Q: What does r2SCAN give for a •Si≡SiO2 dangling-bond center close to the interface between SiO₂ and (110)-oriented Si₀.₇₅Ge₀.₂₅ biaxially strained to Si (1.4 Å into the amorphous SiO2 from interface 1, total charge 0, reaction: Si-H → H in one of that atom's back bonds) (remark: one path at one site in one model; the bonds that change differ from those named; the same calculation in HSE06 missed its lab check)?
A: The reaction energy (negative = exothermic) is 1.75 eV.

Q: What does HSE06 give for the •Si≡N3 defect near the interface of Si₃N₄ on polar-face GaN (5.1 Å into the amorphous Si3N4 from interface 2, the N face, (000-1), of GaN against Si3N4, total charge 0, reaction: Si-H → bare Si + H on a nearby anion) (remark: one path at one site in one model; not checked against measurements)?
A: The reaction energy (negative = exothermic) is 1.40 eV.

Task: estimate the r²SCAN+rVV10 result for a regular silicon–oxygen bond near the interface of amorphous SiO₂ deposited on amorphous InGaZnO₄ (model 2) (0.8 Å into the amorphous SiO2 from interface 2, total charge 0, reaction: Si-O + H2 → Si-H + H-O) (remark: one path at one site in one model; not checked against measurements).
Answer: reaction energy (negative = exothermic) 1.49 eV

Q: What does HSE06 give for the •Ga≡N3 defect near the interface of Si₃N₄ on polar-face Al₀.₂₅Ga₀.₇₅N (0.6 Å into the Al0.25Ga0.75N from interface 1, the metal face, (0001), of Al0.25Ga0.75N against Si3N4, total charge 0, reaction: among the atoms of Ga• + HF, a step that breaks Al-H and N-H and forms H-H) (remark: one path at one site in one model; a carrier stays in the bands, so the reacting atoms have another charge; not checked against measurements)?
A: The reaction energy (negative = exothermic) is 0.89 eV.

Task: estimate the r2SCAN result for oxygen vacancy (V_O) close to the interface between amorphous HfO₂ and amorphous InGaZnO₄ (5.6 Å into the amorphous HfO2 from interface 2, total charge +2, reaction: H in the O vacancy + H on a nearby anion → the vacancy + H2) (remark: one path at one site in one model; the H2 is bound to the site; an end point may not be fully relaxed; may include a change elsewhere in the stack; the path dips below its end; the reactants have a lower arrangement; not checked against measurements).
Answer: reaction energy (negative = exothermic) -0.62 eV

Task: estimate the r2SCAN result for regular zinc-oxygen bond near the interface of amorphous Al₂O₃ on amorphous InGa₃Zn₂O₈ (0.5 Å into the amorphous InGa3Zn2O8 from interface 2, total charge 0, reaction: among the atoms of Zn-O + H2O, a step that breaks O-Al, Al-O and O-H and forms In-O, O-Al and O-H) (remark: one path at one site in one model; not checked against measurements).
Answer: reaction energy (negative = exothermic) 0.22 eV

Task: estimate the LC-ωPBE result for a Si dangling bond (backed by three O) near the interface of SiO2 on the polar faces of 4H-SiC (4.6 Å into the amorphous SiO2 from interface 1, the Si face, (0001), of 4H-SiC against SiO2, total charge 0, reaction: Si• + HCl → Si-Cl + H) (remark: one path at one site in one model; not checked against measurements).
Answer: reaction energy (negative = exothermic) -0.30 eV

Task: estimate the r2SCAN result for an O vacancy near the interface between monoclinic HfO₂(001) and amorphous SiO₂, HfO₂ on top (2.2 Å into the amorphous SiO2 from interface 1, total charge 0, reaction: among the atoms of Si-Si + HF, a step that breaks Hf-F, O-Si, Si-F, Si-O and Si-H and forms Si-H and Si-F) (remark: one path at one site in one model; not checked against measurements).
Answer: reaction energy (negative = exothermic) 1.80 eV

Q: What does RPBE give for a dangling bond of Ge3≡Ge• type near the Ge(001)/GeO₂ interface (1.5 Å into the Ge from interface 2, total charge 0, reaction: Ge• + H2O → Ge-OH + H) (remark: one path at one site in one model; the released atom ends up bonded, not free; an end point may not be fully relaxed; the path dips below its end; not checked against measurements)?
A: The reaction energy (negative = exothermic) is 1.07 eV.

Q: What does r²SCAN+rVV10 give for a regular Al-O bond near the interface of Al2O3 on GaN(0001) (1.6 Å into the amorphous Al2O3 from interface 1, the Ga face, (0001), of GaN against Al2O3, total charge 0, reaction: Al-O + H2O → Al-OH + H-O) (remark: one path at one site in one model; the bonds that change differ from those named; not checked against measurements)?
A: The reaction energy (negative = exothermic) is 0.52 eV.

Task: estimate the r2SCAN result for oxygen vacancy near the SiO₂/Si(001) interface (0.0 Å into the Si from interface 1, total charge 0, reaction: Si-Si + H2 → Si-H + H-Si) (remark: one path at one site in one model; the reactants have a lower arrangement; the products have a lower arrangement; not checked against measurements).
Answer: reaction energy (negative = exothermic) -0.23 eV

Task: estimate the HSE06 result for oxygen vacancy near the Al₂O₃/Si(001) interface (0.2 Å into the amorphous Al2O3 from interface 1, the upper (001) face of Si against Al2O3, total charge 0, reaction: among the atoms of the O vacancy + H2, a step that breaks Si-Si, Al-O, O-Al, O-Al and H-H and forms Si-H, Si-H, Si-H and Al-H) (remark: one path at one site in one model; not checked against measurements).
Answer: reaction energy (negative = exothermic) 0.59 eV

Q: What does r²SCAN+rVV10 give for a regular In-O bond near the interface of amorphous Al2O3 on amorphous In3GaZn2O8 (3.3 Å into the amorphous In3GaZn2O8 from interface 2, total charge 0, reaction: among the atoms of In-O + HF, a step that breaks Zn-O and O-H and forms Zn-O, Zn-O and O-H) (remark: one path at one site in one model; not checked against measurements)?
A: The reaction energy (negative = exothermic) is -0.34 eV.

Q: What does RPBE give for DB_Si (Ge2O back-bond configuration) near the Si₀.₇₅Ge₀.₂₅(001)/SiO₂/HfO₂ interface (Si₀.₇₅Ge₀.₂₅ at the in-plane lattice constant of Si) (0.4 Å into the Si0.75Ge0.25 from interface 4, the lower (001) face of Si0.75Ge0.25 against SiO2, total charge 0, reaction: among the atoms of Si-Cl + H2O, a step that breaks Si-Cl and forms Si-O, Hf-Cl and Cl-H) (remark: one path at one site in one model; the reactants have a lower arrangement; not checked against measurements)?
A: The reaction energy (negative = exothermic) is -1.02 eV.

Task: estimate the r2SCAN result for a regular As-As bond near the Al₂O₃/As-terminated In₀.₅Ga₀.₅As(001) interface (1.2 Å into the In0.5Ga0.5As from interface 2, the lower As-terminated (001) face of In0.5Ga0.5As against Al2O3, total charge 0, reaction: As-As + H2O → As-OH + H-As) (remark: one path at one site in one model; an end point may not be fully relaxed; the path dips below its start; not checked against measurements).
Answer: reaction energy (negative = exothermic) 0.58 eV

Q: What does r2SCAN give for near-interface trivalent silicon (two N back bonds, one O back bond), Si₄O₅N₂ on Si(001) (1.9 Å into the amorphous Si4O5N2 from interface 1, total charge 0, reaction: Si-H + NH3 → Si-NH2 + H2) (remark: one path at one site in one model; an end point may not be fully relaxed; the path dips below its start; not checked against measurements)?
A: The reaction energy (negative = exothermic) is -0.13 eV.